Within r2SCAN, potassium indium oxide (K$_5$InO$_4$) (Pmmn, orthorhombic) is found to have a D$_{calc}$ of 2.95 g/cm3 and a cohesive energy of the solid of 3.26 eV/atom. Within r2SCAN, CuBaB$_2$O$_5$ (C2, monoclinic) (remark: the magnetic order is undecided) is found to have a magnetic moment of 0.11 μ_B/atom. Within r²SCAN+rVV10, SnP$_2$O$_6$ (C2, monoclinic) is found to have an area-averaged γ of the equilibrium crystal shape (ECS) of 0.52 J/m², a fraction of the Wulff shape covered by the predominant {hkl} family of 31 %, an equilibrium crystal shape (ECS) flatness of 1.66, an elongation of the equilibrium morphology of 1.23, a sphericity Ψ of the equilibrium particle shape of 0.84 and a nanoparticle formation energy (size 5 nm) of -2.090 eV/atom. Within r2SCAN, double perovskite NbScBa$_2$O$_6$ (Fm-3m, cubic) is found to have a magnetic moment of 0.00 μ_B/atom.